First-principles data

Calculations on F on O's site next to interstitial H in alpha-quartz SiO2 (space group P3221) (charge -1, spin 1/2, about C1 symmetry, nucleus: F with 1 Si at 1.68 Å, part of the defect, 2.79 Å from the atom with the most spin) with HSE06 (remark: this charge is never the stable one; in a test radical the isotropic part was over 25% off the all-electron value) yield a principal ¹⁹F hyperfine value (smallest in size) of -13.6 MHz, a principal ¹⁹F hyperfine value (middle in size) of -19.2 MHz, a principal ¹⁹F hyperfine value (largest in size) of 149 MHz and a core-polarization part of the isotropic ¹⁹F hyperfine coupling of -32.9 MHz.
With HSE06, we obtain for a-InGaZnO4 with interstitial H (168-atom sample no. 6, Fermi level at the conduction band minimum, against ½H2) (remark: a learned potential made the glass; not checked against measurements) a formation energy at the most stable site (charge +1) of -1.02 eV, a formation energy at the most stable site (charge -1, counting only the hydride at -1) of 0.88 eV and a formation energy at the most stable site (charge -1, as a hydroxyl beside two trapped electrons) of 0.57 eV.